With rev-vdW-DF2, we obtain for the dissociation of adsorbed BH2Cl into adsorbed BH2 and Cl on Mo(110) (remark: this method missed its lab check; the saddle has no imaginary mode on a rigid slab) an activation barrier relative to the adsorbed reactant of 0.14 eV and a TS energy vs. gas-phase reactant of -2.59 eV.
With optB88-vdW//rev-vdW-DF2, we obtain for the splitting of cyclo[CH2CH2CHCHCH] into cyclopentadiene and atomic hydrogen on rhodium (211) (all species adsorbed) (remark: the same calculation in rev-vdW-DF2 missed its lab check) an activation barrier relative to the adsorbed reactant of 0.30 eV.